First-principles data

Cu2O4Sr [Cmmm, #65]
functional: hybrid DFT (HSE06)
calculated direct gap E_g^dir: 2.93 eV
density ρ: 4.70 g/cm³
decomposition energy ΔE_d (compound minus competing phases): 5 meV per atom